According to HSE, Cl(B) in tetragonal Mg2Rh5GaB2 [#127] (1 out of 8) has a substitutional energy of 4.4 eV.

According to optB86b-vdW, Ga(Zn) in monoclinic Cu2ZnAl2 [#13] (1 out of 6) (remark: doubtful: it includes the strain energy of another functional's geometry) has a substitutional energy of -0.1 eV.

According to optPBE-vdW, Zr(Ta) (next to 12 Cr, 3 Hf and 1 Ta) in trigonal HfTa2Cr8Al [#156] (1 out of 6) (remark: doubtful: it includes the strain energy of another functional's geometry) has a substitutional energy of 0.4 eV.

According to HSE, Nb substituting for Ti in TiNi2Cu [Pmmn] (1 in 8) has a substitutional energy of 0.6 eV.

According to r²SCAN+D3(BJ)-ATM, vanadium on the Si site in orthorhombic ordered HfGe0.5Si0.5O4 [#35] (1 out of 4) has a substitutional energy of 0.3 eV.

At the PET-MAD-S 1.6 (machine-learned potential) level, Pb(As) in orthorhombic Cu3AsTe4 [#31] (1 out of 4) shows a substitutional energy of -0.5 eV.

According to r²SCAN+SOC, Bi(Te) in a sheet of Pt3TeSe5 (1 out of 4) (remark: doubtful: it includes the strain energy of another functional's geometry) has a substitutional energy of 0.9 eV.

At the r²SCAN level, C(S) (4-fold site) in trigonal AgAlS2 [#156] (1 out of 18) shows a substitutional energy of 6.0 eV.